{"formula": "a-Mg₀.₅Sr₀.₅O₀.₆₁N₀.₂₆/GaN stack", "xc": "r²SCAN", "remark": "a learned potential made the glass", "high-frequency dielectric constant of the insulator": 4.019}